Calculated properties

[PBEsol] Ni₂Au₃CuSn₆ (#162): formation enthalpy = -0.24 eV per atom